At the ωB97X-D3(BJ) level, the gas-phase oxidative addition IrCl3 + SiH2Cl2 → Ir(SiH2Cl)Cl4 (remark: a species has a lower, rearranged form; an atom bridges the metal and another atom in the product) shows a Si···Cl distance for the cleaved bond in the product of 3.97 angstrom, a BO_Mayer(Si–Cl) of the broken bond in the product of 0.03, a newly formed Ir–Si bond distance in the product of 2.42 angstrom, a product Mayer bond order for the newly created Ir–Si bond of 0.68, a newly formed Ir–Cl bond distance in the product of 2.24 angstrom and a product Mayer bond order for the newly created Ir–Cl bond of 0.99. According to ωB97X-D3(BJ), the gas-phase conversion of SiH2Cl2 to SiH2ClSCH3 via protonolysis by CH3SH with release of HCl has a first reactant's reacting Si–Cl bond length of 2.04 angstrom, a Mayer bond order (MBO) of the reactive Si–Cl bond in the first reactant of 1.18, a Hirshfeld atomic charge on silicon in reactant 1 of 0.35 e, a length of the reacting H–S bond in the second reactant of 1.34 angstrom and a Mayer's bond order for the reacting hydrogen-sulfur bond in the second-listed reactant of 0.98. According to ωB97X-D3(BJ), the ligand-exchange pathway from SiCl2(CH3)2 + Al(CH3)3 to SiCl(CH3)3 + Al(CH3)2Cl in the gas phase has a first reactant's reacting Si–Cl bond length of 2.06 angstrom, a Mayer bond order (MBO) of the reactive Si–Cl bond in the first reactant of 1.15, a Hirshfeld atomic charge on silicon in reactant 1 of 0.38 e, a length of the reacting Al–C bond in the second reactant of 1.96 angstrom, a Mayer's bond order for the reacting aluminum-carbon bond in the second-listed reactant of 1.05 and a Hirshfeld charge of the aluminum atom in the second reactant of 0.59 e. According to ωB97X-D3(BJ), the transition state of the gas-phase oxidative addition Ru(Me-amd)2(CO) + SiH2Cl2 → Ru(Me-amd)2(SiH2Cl)Cl(CO) (singlet path; Me-amd: N,N'-dimethylacetamidinate) has a Si-Cl distance (breaking bond) of 2.18 angstrom, a Mayer bond order of the breaking Si–Cl bond of 0.81, an interatomic distance R(Ru-Si) of the incipient bond of 2.60 angstrom, a Mayer bond order (MBO) of the Ru–Si bond being formed of 0.49, an interatomic distance R(Ru-Cl) of the incipient bond of 2.45 angstrom and a Mayer bond order (MBO) of the Ru–Cl bond being formed of 0.51. At the ωB97X-D3(BJ) level, the gas-phase protolysis SiHCl3 + CH3C(O)OH → SiHCl2OC(CH3)(O) + HCl shows a first reactant's reacting Si–Cl bond length of 2.03 angstrom, a Mayer bond order (MBO) of the reactive Si–Cl bond in the first reactant of 1.22, a Hirshfeld atomic charge on silicon in reactant 1 of 0.35 e, a length of the reacting H–O bond in the second reactant of 0.97 angstrom and a Mayer's bond order for the reacting hydrogen-oxygen bond in the second-listed reactant of 0.95. At the ωB97X-D3(BJ) level, the transition state of the gas-phase ligand exchange VOCl3 + SiH3N(CH3)2 → VO(N(CH3)2)Cl2 + SiH3Cl (singlet path) shows an interatomic distance R(Si-Cl) of the incipient bond of 2.19 angstrom and a Mayer bond order (MBO) of the Si–Cl bond being formed of 0.78. At the ωB97X-D3(BJ) level, the reactant complex of the gas-phase ligand exchange RhCl3 + SiH3N(CH3)2 → Rh(N(CH3)2)Cl2 + SiH3Cl (singlet) shows a Si-Cl internuclear distance for the bond formed in going from reactants to products of 3.36 angstrom and a bond order (Mayer) of the Si–Cl bond formed on going from reactants to products of 0.03. At the ωB97X-D3(BJ) level, the ligand-exchange pathway from SiCl3CH3 + Al(CH3)3 to SiCl2(CH3)2 + Al(CH3)2Cl in the gas phase shows a first reactant's reacting Si–Cl bond length of 2.04 angstrom, a Mayer bond order (MBO) of the reactive Si–Cl bond in the first reactant of 1.21, a Hirshfeld atomic charge on silicon in reactant 1 of 0.36 e, a length of the reacting Al–C bond in the second reactant of 1.96 angstrom, a Mayer's bond order for the reacting aluminum-carbon bond in the second-listed reactant of 1.05 and a Hirshfeld charge of the aluminum atom in the second reactant of 0.59 e. At the ωB97X-D3(BJ) level, the transition state of the gas-phase ligand exchange NiHCl + SiH4 → NiH2 + SiH3Cl (triplet path) shows an interatomic distance R(Si-Cl) of the incipient bond of 2.33 angstrom and a Mayer bond order (MBO) of the Si–Cl bond being formed of 0.63. According to ωB97X-D3(BJ), the product complex of the gas-phase ligand exchange HfHCl3 + SiH4 → HfH2Cl2 + SiH3Cl (singlet) has a Si-Cl internuclear distance for the bond formed in going from reactants to products of 2.11 angstrom and a bond order (Mayer) of the Si–Cl bond formed on going from reactants to products of 0.94. According to ωB97X-D3(BJ), an intermediate of the gas-phase protolysis SiCl(CH3)3 + PH3 → CH3Si(CH3)2PH2 + HCl (singlet, whose only reacting bonds are the old H-P and the new Si-P) has a d(Si–Cl) for the bond broken by the reaction of 3.14 angstrom, a MBO(Si–Cl) for the bond broken during the reaction of 0.11, a d(H–P) for the bond broken by the reaction of 1.39 angstrom, a MBO(H–P) for the bond broken during the reaction of 0.95, a Si-P internuclear distance for the bond formed in going from reactants to products of 2.28 angstrom and a bond order (Mayer) of the Si–P bond formed on going from reactants to products of 0.81. At the ωB97X-D3(BJ) level, the gas-phase ligand exchange SiCl(CH3)3 + SiCl(CH3)3 → SiCl2(CH3)2 + Si(CH3)4 shows a r_Si–Cl (new bond in product 1) of 2.06 angstrom, a MBO of the newly formed Si–Cl bond in product 1 of 1.15, a partial atomic charge (Hirshfeld) on Si in product 1 of 0.38 e, a r(Si–C) for the bond formed in the second product of 1.88 angstrom, a Si–C Mayer bond order in the second product (new bond) of 1.12 and a net charge on Si in the second product from Hirshfeld population analysis of 0.39 e.